Computed values

Sr$_{3}$Pd$_{4}$Al$_{4}$ (No. 71) by DFT-r2SCAN => electronic DOS at the Fermi energy 0.37 per eV per atom
TiAu$_{2}$Zn$_{3}$ (No. 12) by DFT-r2SCAN => electronic DOS at the Fermi energy 0.35 per eV per atom
YbIrGe (Pnma) by DFT-r2SCAN => electronic DOS at the Fermi energy 1.57 per eV per atom
La$_{2}$RhAg (No. 166) by DFT-r2SCAN => electronic DOS at the Fermi energy 0.38 per eV per atom
CaRu$_{2}$GaP (No. 107) by DFT-r2SCAN => electronic DOS at the Fermi energy 0.34 per eV per atom
Y$_{4}$PdS$_{3}$ (No. 65) by DFT-r2SCAN => electronic DOS at the Fermi energy 0.43 per eV per atom
LaAu$_{4}$Zn$_{2}$Al (No. 166) by DFT-r2SCAN => electronic DOS at the Fermi energy 0.32 per eV per atom
GdRu2Ge2 (I4/mmm) by DFT-r2SCAN => electronic DOS at the Fermi energy 0.48 per eV per atom
MnPt$_{6}$Al$_{5}$ (No. 12) by DFT-r2SCAN => electronic DOS at the Fermi energy 0.27 per eV per atom
HfNiRu$_{2}$B (No. 123) by DFT-r2SCAN => electronic DOS at the Fermi energy 0.23 per eV per atom
Ba$_{2}$Sr$_{2}$Sn$_{15}$ (No. 166) by DFT-r2SCAN => electronic DOS at the Fermi energy 0.56 per eV per atom
La2Au3In5 (Cmc21) by DFT-r2SCAN => electronic DOS at the Fermi energy 0.42 per eV per atom